CsCl-type LiAg (Pm3̄m) by DFT-PBEsol -> bulk modulus 49 GPa
NiPd (P4/nmm), periodic 2/2 multilayer by MACE-MPA-0 (machine-learned potential) -> bulk modulus 180 GPa
HfTiTa2Nb2C6 (P3m1), 1 + 1 superlattice by PET-OMat-S (machine-learned potential) -> bulk modulus 275 GPa
NaLiAl₂S₄ (P3m1), periodic 1/1 multilayer by SevenNet-l3i5 (machine-learned potential) -> bulk modulus 35 GPa
InGaPAs (P4̄m2), periodic 2/2 multilayer by GFN1-xTB (tight binding) -> bulk modulus 66 GPa
MoWN₂ (P3̄m1), periodic 1/1 multilayer by PET-OMat-S (machine-learned potential) -> bulk modulus 350 GPa
Fe₂Ni₂Co (P4/m), periodic 1/1 multilayer by SevenNet-l3i5 (machine-learned potential) -> bulk modulus 196 GPa
Co₂AgPd (P6̄m2), periodic 1/1 multilayer by EAM (force field) -> bulk modulus 161 GPa
GeSSe (P3m1) by DFT (LDA) -> bulk modulus 48 GPa
Hf₂Ti₂CN (I4̄m2), periodic 1/1 multilayer by MACE-MPA-0 (machine-learned potential) -> bulk modulus 171 GPa
Pb2Sn2SeSTe2 (P4/mmm), 1 + 1 superlattice by PET-MAD-S 1.6 (machine-learned potential) -> bulk modulus 45 GPa
SnGeSi₄ (I4̄m2), periodic 1/1 multilayer by DFT-PBEsol -> bulk modulus 77 GPa